Formula  System  Theory  Remark  Result
bare Cu(100) substrate  ordered monolayer of the phosphonic acid C12H27O3P (R-PO(OH)2 → RPO3H* + ½ H2, R = dodecyl), 3.94 molecules/nm², 1 per cell  BEEF-vdW on rev-vdW-DF2 geometries  this kind of calculation missed its lab check; such changes were mostly too negative  WF shift vs. uncoated substrate -1.23 eV
clean α-Al2O3(0001) surface  ordered monolayer of the sulfonic acid C4H10O3S (R-SO3H → RSO3* + H*, R = butyl, H* on a surface anion), 5.11 molecules/nm², 1 per cell  rev-vdW-DF2  this kind of calculation missed its lab check; such changes were mostly too negative  ΔWF upon coating (vacuum-level offset, band bending not included) -2.04 eV
α-cristobalite SiO2(101) with 4.9 single silanols per nm²  ordered monolayer of the aminosilane C22H49NSi (O-H* + R-SiMe2(NMe2) → O-SiMe2R* + HNMe2, R = octadecyl), 2.45 molecules per nm², 2 per cell  r²SCAN+rVV10 on rev-vdW-DF2 geometries  this kind of calculation missed its lab check; such changes were mostly too negative  ΔWF upon coating (vacuum-level offset, band bending not included) -0.63 eV
bare Mo(110) substrate  ordered monolayer of the thiol C12H10S (R-SH → RS* + ½ H2, R = biphenyl-4-yl), 4.09 molecules/nm², 2 per cell  r²SCAN+rVV10 on rev-vdW-DF2 geometries  this kind of calculation missed its lab check; such changes were mostly too negative  WF shift vs. uncoated substrate -1.63 eV
bare m-HfO2(001) surface  ordered monolayer of the thiol C11H24OS (R-SH → RS* + H*, R = 11-hydroxyundecyl, H* on a surface anion), 3.79 molecules/nm², 1 per cell  BEEF-vdW on rev-vdW-DF2 geometries  this kind of calculation missed its lab check; such changes were mostly too negative  ΔWF upon coating (vacuum-level offset, band bending not included) -0.89 eV
bare W(110) substrate  ordered monolayer of the sulfonic acid C12H26O3S (R-SO3H → RSO3* + ½ H2, R = dodecyl), 3.54 molecules/nm², 1 per cell  optB88-vdW on rev-vdW-DF2 geometries  this kind of calculation missed its lab check; such changes were mostly too negative; noisy by about 0.05 eV  WF shift vs. uncoated substrate -3.07 eV